Simulation summary

At the r2SCAN level, NiHg₂In₂ [Pn3̄m, #224] shows an energy of formation of -0.05 eV per atom.